{"formula": "ZrVS₃Se", "sg": "Pm", "case": "+0.75% uniaxial strain along [010]", "xc": "HSE06", "remark": "doubtful", "computed bandgap [eV]": 0.3}